Compound  Symmetry  System  Theory  Remark  Result
trigonal La₇YCo₃  P3  Vac_Co[0] defect, periodic cell with 33 atoms  LDA  -  DOS within ~0.4 eV of EF 1.176 states/eV per atom
rhombohedral LaPdAg₂In₄  R3̄m  Vac_In[0] defect (4-fold site), periodic cell with 32 atoms  r2SCAN+D3(BJ)-ATM  -  DOS within ~0.4 eV of EF 0.422 states/eV per atom
double perovskite Ba₂EuNbO₆  I4/m  Vac_O[0] defect (6-fold site), periodic cell with 30 atoms  r2SCAN  doubtful: the run may have ended in a false, metastable or unconverged electronic or spin state  DOS within ~0.4 eV of EF 0.429 states/eV per atom; largest local magnetic moment (spin contribution) 6.395 μB
Mn6GaGe  P-6m2  Cr substituting for Mn (site 2 of 2), 1 in 18  SevenNet-0 (machine-learned potential)  -  substitution energy -0.17 eV
trigonal Ba₆Pt₂Au  P3̄1m  -  r2SCAN  -  cell parameter a 8.026 Å; c 7.675 Å
monoclinic Hf₃NbAl₈  Cm  Ga_Al defect (site 2 of 4), substituted fraction x = 1/24  optB88-vdW  doubtful: it includes the strain energy of another functional's geometry  substitution energy 0.12 eV
Zr6C5  C2/m  (110) surface, 4.7 Å film  HSE06  -  DOS within ~0.2 eV of EF 0.607 states/eV per atom
monoclinic NiPdAu₄Sn₈  C2/m  -  PBEsol  -  mean atomic volume 22.1 A^3/atom
tetragonal Ni₄ZnAl₃  P4/mmm  (110)-oriented surface, 10.1 Å thin film  HSE06  -  computed band gap Eg 0.00 eV
orthorhombic ZrTi₂GeO₈  Cmm2  Ti_Ge[0] defect, periodic cell with 48 atoms  r2SCAN  -  average outward displacement of the defect's nearest neighbors 0.052 Å; maximum host-atom displacement Δr_max 0.130 Å
monoclinic AgPdZnSi₂  C2  -  PET-OMAD-S (machine-learned potential)  -  Debye temperature ΘD from the average sound velocity 274.5 K
tetragonal Ba₂Zn₄In₃Sn  P4̄m2  Li_Zn defect (site 2 of 3), substituted fraction x = 1/16  r2SCAN+SOC  -  substitution energy -0.15 eV
tetragonal Ca₂Zn₃Ga₄Al  P4̄m2  Vac_Zn[0] defect (5-fold site), vs. pure elements, 40 atoms/cell  r2SCAN+SOC  doubtful: it includes the strain energy of another functional's geometry  E_form 1.06 eV
tetragonal CoPt₃  I4/mmm  -  MACE-MPA-0 (machine-learned potential)  -  Voigt–Reuss–Hill shear modulus 90.20 GPa; E_Hill 241.8 GPa; second-order elastic constant C11 332.3 GPa; second-order elastic constant C12 223.8 GPa; second-order elastic constant C13 206.0 GPa; second-order elastic constant C33 336.8 GPa
monoclinic Bi₅S₇  C2/m  Vac_S[0] defect (site 2 of 4), periodic cell with 36 atoms  BEEF-vdW  -  DOS within ~0.4 eV of EF 0.127 states/eV per atom
trigonal molybdenum mononitride  P31c  Pt_Mo defect (site 1 of 2), substituted fraction x = 1/24  HSE03  -  DOS within ~0.4 eV of EF 0.282 states/eV per atom